{"formula": "AlMnRu2", "sg": "P4/mmm", "xc": "r²SCAN + SOC", "orbital magnetic moment of manganese with spins along c [Bohr magnetons]": 0.025, "orbital magnetic moment of manganese with spins along the a axis [Bohr magnetons]": 0.023}
{"formula": "Co2GeSc2", "sg": "Immm", "xc": "r²SCAN + SOC", "Sc orbital moment for magnetization along the b axis [Bohr magnetons]": -0.011, "Ge orbital moment for magnetization along the b axis [Bohr magnetons]": 0.003, "orbital magnetic moment of scandium with spins along c [Bohr magnetons]": -0.006, "orbital magnetic moment of cobalt with spins along c [Bohr magnetons]": 0.054, "orbital magnetic moment of germanium with spins along c [Bohr magnetons]": 0.001}
{"formula": "CrNiIr2", "sg": "I4/mmm", "xc": "r²SCAN + SOC", "orbital magnetic moment of chromium with spins along c [Bohr magnetons]": 0.010, "orbital magnetic moment of iridium with spins along c [Bohr magnetons]": 0.121, "orbital magnetic moment of nickel with spins along the a axis [Bohr magnetons]": 0.031, "orbital magnetic moment of iridium with spins along the a axis [Bohr magnetons]": 0.114}
{"formula": "Sc2Co2In", "sg": "Immm", "xc": "r²SCAN + SOC", "orbital magnetic moment of scandium with spins along the a axis [Bohr magnetons]": -0.008}
{"formula": "As4MnNi", "sg": "P2/m", "xc": "r²SCAN + SOC", "orbital moment per Mn atom for M ∥ [0.95 0 1] [Bohr magnetons]": 0.023, "orbital moment per Ni atom for M ∥ [0.95 0 1] [Bohr magnetons]": 0.005, "Mn orbital moment for magnetization along the b axis [Bohr magnetons]": 0.011}
{"formula": "C4Ta2TiV", "sg": "P2/m", "xc": "r²SCAN + SOC", "orbital moment per V atom for M ∥ [0.10 0 1] [Bohr magnetons]": 0.001}
{"formula": "olivine FePO4", "sg": "Pnma", "xc": "r²SCAN + SOC", "orbital magnetic moment of iron with spins along the a axis [Bohr magnetons]": 0.015, "orbital magnetic moment of iron with spins along c [Bohr magnetons]": 0.016}
{"formula": "lepidocrocite (FeHO2)", "sg": "Cmc21", "xc": "r²SCAN + SOC", "orbital magnetic moment of iron with spins along the a axis [Bohr magnetons]": 0.017, "orbital moment per Fe atom for M ∥ [0 1 0.70] [Bohr magnetons]": 0.016}